Computed values

rev-vdW-DF2//r²SCAN+rVV10 predicts that the reaction O-[C4H12NSi]* + Ru(EtCp)(NC4H4) → O-Ru(NC4H4)* + [C4H12NSi]EtCp (Ru(EtCp)(NC4H4) = (ethylcyclopentadienyl)(pyrrolyl)ruthenium) at a full inhibitor layer of bis(dimethylamino)dimethylsilane (bound by SiMe2(NMe2)2 + H* → SiC4H12N* + C2H7N; 2.1 per nm²), less one molecule per cell, on amorphous SiO2 film surface with an areal OH density of 4.1/nm² (1.45 nm² supercell) (remark: not checked against measurements; from a constrained structure, not a true saddle; one patch of a glass that a learned potential made; the reference layer relaxed to a lower form; the slab has a lower form) has a transition-state energy (relative to the separated reactants) of 3.90 eV and an activation barrier (from the adsorbed state) of 4.91 eV.
rev-vdW-DF2//r²SCAN+rVV10 predicts that the reaction [C4H9S]* + SiH2I2 → I* + [C4H9S]SiH2I* at a full inhibitor layer of butanethiol (bound by BuSH → C4H9S* + ½ H2; 6.1 per nm²) on clean Cu(111) (1.48 nm² supercell) (remark: not checked against measurements; a higher saddle may lie on the way; an inhibitor lifts off the surface, over an unknown barrier; includes a rearrangement of the surface; the top may be a constrained point on the way into the layer) has a transition-state energy (relative to the separated reactants) of 2.15 eV.
r²SCAN+rVV10 predicts that the reaction AlEt3 → AlEt2* + Et* (AlEt3 = triethylaluminium) at a full inhibitor layer of (dimethylamino)trimethylsilane (bound by SiMe3(NMe2) → SiC5H14N* + ½ H2; 2.0 per nm²), less one molecule per cell, on clean W(110) (1.48 nm² supercell) (remark: not checked against measurements) has a transition-state energy (relative to the separated reactants) of -2.37 eV, an activation barrier (from the adsorbed state) of 0.23 eV, a shift of the transition-state energy by the inhibitor (inhibited less uninhibited surface, each at its best site) of 0.34 eV and a reaction energy (from the separated reactants to the adsorbed products) of -2.55 eV.
HSE06-D3(BJ)//r²SCAN+rVV10 gives the reaction O-H* + Hf(NMe2)4 → O-Hf(NMe2)3* + HNMe2 (Hf(NMe2)4 = tetrakis(dimethylamido)hafnium) at a full inhibitor layer of ethanol (bound by EtOH + OH* → C2H5O* + H2O; 5.9 per nm²) on amorphous HfO2 film surface with an areal OH density of 6.7/nm² (1.19 nm² supercell) (remark: not checked against measurements; a lower path may exist; from a constrained structure, not a true saddle; one patch of a glass that a learned potential made) a transition-state energy (relative to the separated reactants) of 3.44 eV, an activation barrier (from the adsorbed state) of 4.36 eV and a shift of the transition-state energy by the inhibitor (inhibited less uninhibited surface, each at its best site) of 5.50 eV.
optB88-vdW//r²SCAN+rVV10 predicts that the reaction OH* + HCOOH → O2CH* + H2O on amorphous Al2O3 film surface with an areal OH density of 7.2/nm² (1.11 nm² supercell) (remark: r2SCAN+rVV10 missed its lab check on barriers; one patch of a glass that a learned potential made; the slab has a lower form) has a transition-state energy (relative to the separated reactants) of -1.09 eV and a largest barrier from a minimum on the path itself of 0.27 eV.
r²SCAN+rVV10 gives the reaction MoO2Cl2 → MoO2Cl* + Cl* at a full inhibitor layer of trimethoxy(propyl)silane (bound by Si(nPr)(OMe)3 → SiC6H15O3* + ½ H2; 1.9 per nm²) on clean Ru(0001) (1.57 nm² supercell) (remark: not checked against measurements; the inhibitors move aside, over an unknown barrier; the top may be a constrained point on the way into the layer) a transition-state energy (relative to the separated reactants) of -0.60 eV.
HSE06-D3(BJ)//r²SCAN+rVV10 gives the reaction N-H* + MoO2Cl2 → N-MoO2Cl* + HCl at a full inhibitor layer of dichlorodimethylsilane (bound by SiMe2Cl2 + H* → SiC2H6Cl* + HCl; 2.6 per nm²) on amorphous Si3N4 surface with 4.3 NH2 nm⁻² and 4.3 NH nm⁻² (1.16 nm² supercell) (remark: not checked against measurements; its edge-sharing tetrahedra may be unusually reactive; one patch of a glass that a learned potential made; the slab has a lower form) a transition-state energy (relative to the separated reactants) of 0.32 eV, an activation barrier (from the adsorbed state) of 1.30 eV, a reaction energy (from the separated reactants to the adsorbed products) of -0.10 eV and a reaction energy (from the separated reactants to the separated products) of 0.12 eV.
rev-vdW-DF2//r²SCAN+rVV10 gives the reaction [C4H10O3P]* + Mo(cht)(CO)3 → [C4H10O3P]Mo(cht)(CO)2* + CO (Mo(cht)(CO)3 = tricarbonyl(cycloheptatriene)molybdenum) at a full inhibitor layer of butylphosphonic acid (bound by BuPO3H2 → PC4H10O3* + ½ H2; 5.6 per nm²), less one molecule per cell, on bare (100) face of TiN (1.78 nm² supercell) (remark: not checked against measurements; a higher saddle may lie on the way; a spectator ligand has slipped on or left its metal) a transition-state energy (relative to the separated reactants) of 3.36 eV.
r²SCAN+rVV10 predicts that the reaction Mo(NMe2)4 → C8H23MoN4* + H* (by C-H scission; Mo(NMe2)4 = tetrakis(dimethylamido)molybdenum) at a full inhibitor layer of (dimethylamino)trimethylsilane (bound by SiMe3(NMe2) → SiC5H14N* + ½ H2; 2.0 per nm²) on clean Mo(110) (1.54 nm² supercell) (remark: not checked against measurements) has a transition-state energy (relative to the separated reactants) of 0.65 eV, an activation barrier (from the adsorbed state) of 1.28 eV, a shift of the transition-state energy by the inhibitor (inhibited less uninhibited surface, each at its best site) of 4.60 eV and a reaction energy (from the separated reactants to the adsorbed products) of 0.24 eV.
rev-vdW-DF2 on r²SCAN+rVV10 geometries predicts that the reaction Si-O + HF → Si-F + H-O of one molecule with one Si-O bond in amorphous Si2N2O (at one 1.64 Å bond picked as typical, with the attacked Si bonded to 1 O and 3 N, and the leaving O to 2 Si at an angle of 122° to the bond) (remark: barely checked against measurements; a learned potential made the glass; other bonds change too; probably about 0.2 eV too low, to judge by coupled cluster on molecules; the highest of 2 saddles; the attacked bond doesn't fully break; a higher saddle may lie on the way) has a transition-state energy (relative to the free gas and the empty glass) of 1.46 eV and an activation barrier (from the molecule's lowest state beside the bond) of 1.36 eV.
rev-vdW-DF2 on r²SCAN+rVV10 geometries predicts that the reaction Si-H + CH3OH → Si-OCH3 + H2 of one molecule with one Si-H bond in a-SiCN:H (39 at.% H, Si36N22C28H54) (at one 1.5 Å Si–H bond selected for a low transition-state energy, attacked Si coordinated by 2 H, 1 N and 1 C, leaving H by 1 Si) (remark: barely checked against measurements; the glass is a bond-switching model; probably about 0.2 eV too low, to judge by coupled cluster on molecules) has a transition-state energy (relative to the free gas and the empty glass) of 0.89 eV and an activation barrier (from the molecule's lowest state beside the bond) of 1.45 eV.